Formula & Space group & System & Theory & Result \\
\hline
TaSbO5 & Pm & - & DFT-PBE & V/N 14 A^3/atom \\
CrOBr & - & sheet, -1.5% biaxial strain in its plane & DFT-PBE & highest spin moment of any atom 2.568 μ_B \\